Bi3CuS5 in C2/m by DFT-r2SCAN => d_NN(Cu–S) 2.23 Å, d_NN(Bi–S) 2.57 Å